First-principles data

Q: What does r2SCAN give for CdLi₂Sb [Fm-3m]?
A: The D(EF) with spin-orbit interaction is 0.24 per eV per atom.

Q: What does r2SCAN give for ReV₄ [R-3m]?
A: The D(EF) with spin-orbit interaction is 1.12 per eV per atom.

Q: What does r2SCAN give for AuCa₃Pt₈ [R3m]?
A: The D(EF) with spin-orbit interaction is 0.64 per eV per atom.

Task: estimate the r2SCAN result for YbNi4Au [F-43m].
Answer: D(EF) with spin-orbit interaction 1.98 per eV per atom

Task: estimate the r2SCAN result for Au₂CaSc [P4/mmm].
Answer: D(EF) with spin-orbit interaction 0.59 per eV per atom

Task: estimate the r2SCAN result for InSn4 [Immm].
Answer: D(EF) with spin-orbit interaction 0.44 per eV per atom

Q: What does r2SCAN give for Al₃C₃V₄W₂ [C2/c]?
A: The D(EF) with spin-orbit interaction is 0.43 per eV per atom and the cohesive energy per atom with spin-orbit coupling (SOC) is 6.03 eV atom⁻¹.

Q: What does r2SCAN give for Pt5Cu [C2/m]?
A: The D(EF) with spin-orbit interaction is 1.08 per eV per atom and the cohesive energy per atom with spin-orbit coupling (SOC) is 5.01 eV atom⁻¹.

Q: What does r2SCAN give for AuBaGa₃ [Cmcm]?
A: The D(EF) with spin-orbit interaction is 0.35 per eV per atom.

Q: What does r2SCAN give for La2ZrIrP2O2 [P-4m2]?
A: The D(EF) with spin-orbit interaction is 0.18 per eV per atom and the cohesive energy per atom with spin-orbit coupling (SOC) is 6.32 eV atom⁻¹.

Q: What does r2SCAN give for PtSrZn₂ [R3m]?
A: The D(EF) with spin-orbit interaction is 0.45 per eV per atom.

Q: What does r²SCAN+rVV10 give for AgGe3Te4 [Pm]?
A: The D(EF) with spin-orbit interaction is 0.35 per eV per atom.